Si (Fd-3m, #227), cleavage through a sheet of Zn on Si sites in the (111) plane, 1.95 Zn per nm² or 1 per 4 primitive cells of the plane, neutral cell, cut between atomic planes 2.36 Å apart | DFT-r2SCAN (remark: on a k-mesh that may miss the band edges) | calculated Eg with the two halves rigidly pulled apart by 0.25 Å 0.00 eV | calculated Eg with the two halves rigidly pulled apart by 0.45 Å 0.00 eV | calculated Eg with the two halves rigidly pulled apart by 0.59 Å 0.00 eV | calculated Eg with the two halves rigidly pulled apart by 0.65 Å 0.00 eV | calculated Eg with the two halves rigidly pulled apart by 0.9 Å 0.00 eV | calculated Eg with the two halves rigidly pulled apart by 1.4 Å 0.00 eV